Computed values

Within HSE06@PBE, an isolated sheet of As2SSe2 in Cm (2 layers) (remark: doubtful) is found to have an electron affinity (EA) of 4.04 eV.
Within DFT-r2SCAN, Si6CSn3Ge2 in Cm (remark: doubtful: it includes the strain energy of another functional's geometry) is found to have an enthalpy of formation of 0.37 eV/atom.
Within DFT-PBE, CdIn2Se4 in I-42m is found to have an average volume per atom of 29.9 Å³/atom.
Within DFT (LDA), In2STe2 in Cm is found to have an enthalpy of formation of -0.34 eV/atom.
Chlorine on the selenium site (ClSe) in Cd2MgSeTe2 in P3m1 (1 in 4) was studied in DFT-r2SCAN, where its lattice parameter a equals 4.567 angstrom, its c lattice constant equals 10.96 angstrom, its avg. dopant–NN distance (4 neighbors) equals 2.825 angstrom and its change in cell volume per atom equals 1.781 %.
Phosphorus on the selenium site (PSe) (site 2 of 4) in Al2Se3 in R3 (1 in 24) was studied in DFT-r2SCAN, where its substitution energy equals 0.99 eV.
Within DFT-r2SCAN, Au3Ni in C2/m (remark: doubtful: the average over energy may be far from the value at the Fermi level itself, and can even change the other way) is found to have a D(E) averaged from about 0.4 eV below to about 0.4 eV above EF of 0.697 states/eV per atom.
Within DFT-PBE, a neutral O interstitial in Ti2C in Fd-3m (24-atom cell) is found to have a greatest distance moved by any host atom of 0.051 angstrom.
Within rSCAN, BaCl6Sr2 in P-6 is found to have a reciprocal of the direction-averaged inverse hole effective mass of 1.336 mₑ.
An isolated sheet of S3Ti in P21/m (1 layer) was studied in revPBE, where its ionization potential (IP) equals 5.37 eV.
Within DFT (LDA), Al2GaLuO6 in R3 is found to have a reciprocal of the direction-averaged inverse hole effective mass of 1.811 mₑ, a Hill-averaged shear modulus GH of 98.35 GPa, an E_Hill of 255.6 GPa, a highest Gamma-point phonon wavenumber of the calculated cell of 716.2 1/cm, a mixing energy relative to LuAlO3 and GaAlO3 in the R32 structure of -5.089 meV atom⁻¹ and a Poisson's ratio (Hill) of 0.299.
The (110) face of orthorhombic tridymite (O2Si) in C2221 (13.1 Å film) was studied in PBE0@PBE, where its calculated energy band gap equals 4.70 eV. Measurements on bulk O2Si (amorphous, fused silica) find a band gap of 8.9 eV.